First-principles data

According to r2SCAN+rVV10, the (110) surface of Ni₃Te₂Se₄ (C2/m, no. 12) (14.4 Å film) has a density of states within about 0.2 eV of the Fermi energy of 0.618 states/eV per atom. At the HISS level, the (110) surface of Sn₂OFBr (Cmme, no. 67) (5.1 Å film) shows an IP of 6.06 eV. At the r2SCAN level, Br substituting for O (5-fold site) in Cd2SnO4 (Pbam) (6.25% Br) shows a lattice parameter along the a axis of 5.627 Å, a b lattice parameter of 10.57 Å, a lattice constant c of 3.235 Å, a ⟨d⟩ from the doped site to its 5 NNs of 2.695 Å and a ΔV/V (per-atom volumes) of 8.304 %. According to HSE12s, BaSn₂Te₃ (P1̄, no. 2) has a calculated min. direct gap of 1.002 eV and a direction-averaged hole mass mh (harmonic mean) of 0.155 mₑ.